Calculated properties

## Mo2OsTe4 (P-1)
r²SCAN results
ΔHf: -0.30 eV/atom

## Cu3AgAl3 (P1), P1 order with 50% unlike pairs
AM05 results
electronic density of states near the Fermi level (within about 0.4 eV): 0.291 states/eV per atom

## Ba4AsCl5 (Immm)
DD-r2SCANH results
calculated smallest direct gap: 3.118 eV

## Ag5Au2 (C2/m), (100) plane strained biaxially by +2%
PET-OMAD-S (machine-learned potential) results
volume per atom: 17.0 Å^3/atom